First-principles data

r2SCAN+rVV10 predicts that the band of the Ge-O stretch of OH bonded to Ge (mixed with the torsion of OH bonded to Ge; one mode per cell) at the reacting site after the step Ge-O-H* + HfCl4 → Ge-O-HfCl3* + HCl (earlier: GeCl4 binds at O-H and loses Cl as HCl, then H2O replaces the grafted group's Cl with OH, releasing HCl (three times)) on OH-terminated α-cristobalite SiO2(101) with 4.9 single Si-OH groups per nm² (1.6 nm² cell) (remark: the product may have lower forms) has a mean length of the bonds involved in the stretch of 1.737 Å and a longitudinal Cartesian force constant between the bonded atoms of 25.8 eV/Å².